Crystal, Case, Functional, Remark, Segregation energy from the same sort of site in bulk CuAl2 (negative if bound) (most stable site) [eV]
θ-CuAl2 (112)[1-10] symmetric tilt grain boundary with Cl replacing Cu, solute coverage of 1.21 nm⁻², PBEsol, not checked against measurements; may include another fault beside the boundary; a lower structure may exist, -1.72